| crystal | space group | system | functional | remark | result |
|---|---|---|---|---|---|
| B2 CoSi | - | gold on the cobalt site, substituted fraction x = 1/16 | r²SCAN | - | a 2.794 Å; mean distance between the dopant and its 8 nearest neighbours 2.529 Å; relative variation of the volume per atom 3.302 % |
| SrO2 | Cmcm | Ba substituting for Sr, 6.25% Ba | HSE | - | a 5.190 Å; lattice parameter b 8.270 Å; unit-cell edge length c 4.918 Å; mean distance between the dopant and its 8 nearest neighbours 2.639 Å; relative variation of the volume per atom 1.314 % |
| ZnTbRbTe3 | Cmcm | - | GGA-PBEsol | not the ground state | a 4.346 Å; lattice parameter b 16.06 Å; unit-cell edge length c 11.53 Å |
| AlGa3Sc2N6 | Cmmm | - | HSE | - | a 4.331 Å; lattice parameter b 12.80 Å; unit-cell edge length c 4.319 Å; density 5.688 g cm⁻³; mean distance to the closest neighbouring atom 2.089 Å; shortest interatomic distance 2.071 Å |
| W2Mo2STe7 | P1 | Bi substituting for Te (site 6 of 7), 1 in 14 | r²SCAN+rVV10 | - | a 3.494 Å; lattice parameter b 6.066 Å; unit-cell edge length c 14.47 Å; mean distance between the dopant and its 3 nearest neighbours 2.863 Å; relative variation of the volume per atom 0.087 % |
| NiPtFe2 | I-4m2 | - | GGA-PBEsol | - | a 3.653 Å; unit-cell edge length c 7.304 Å; density 12.45 g cm⁻³; mean distance to the closest neighbouring atom 2.583 Å; shortest interatomic distance 2.583 Å |
| Pd9WMg2 | P4/mmm | - | r²SCAN | - | a 3.906 Å; unit-cell edge length c 11.87 Å |
| Ir3NbY2 | P6_3/mmc | tantalum on the niobium site, substituted fraction x = 1/6 | r²SCAN | - | a 5.610 Å; unit-cell edge length c 8.247 Å; mean distance between the dopant and its 6 nearest neighbours 2.650 Å; relative variation of the volume per atom 0.001 % |
| ZnSc4N3 | P6_3/mmc | carbon on the nitrogen site (site 2 of 2), C doping level: 5.56% | r²SCAN | - | a 3.197 Å; unit-cell edge length c 24.71 Å; mean distance between the dopant and its 6 nearest neighbours 2.254 Å; relative variation of the volume per atom 0.630 % |
| ZrHf2Sc8 | P-1 | - | r²SCAN | - | a 4.563 Å; lattice parameter b 7.228 Å; unit-cell edge length c 8.633 Å |
| WCr3 | Fm-3m | - | r²SCAN | - | a 5.857 Å |
| RuMg3O6 | R-3 | iron on the ruthenium site (site 2 of 2), substituted fraction x = 1/4 | r²SCAN | - | a 8.522 Å; unit-cell edge length c 10.06 Å; mean distance between the dopant and its 6 nearest neighbours 1.859 Å; relative variation of the volume per atom -1.239 % |